Simulation summary

HSE06 ΔSCF on r2SCAN+rVV10 geometries predicts that a Hf atom (in C10H10ClHf; bonded to 10 C and Cl, and to O of the surface) of the adsorbed product of the step O-H* + HfCp2Cl2 → O-Hf(C5H5)2Cl* + HCl on hydroxylated monoclinic HfO₂(1̄11) surface (2.3 terminal OH/nm², 2.3 bridging OH/nm²) (coverage 0.76 per nm²) (remark: its lab check passed, but had no case like this; its calibration, in a metal, may not carry over; the product may have lower forms; less sure for a transition metal in a compound) has a core-level Hf 4f7/2 binding energy (from the vacuum level of the adsorbate-free surface, calibrated to one measured line) of 21.33 eV.